Bi2RhY [C2/m, monoclinic]
functional: r²SCAN
remark: doubtful: the cells may differ in a second way, such as a distortion that only some of them made, so their differences needn't come from the stated change
DOS within ~0.4 eV of EF: 0.678 states/eV per atom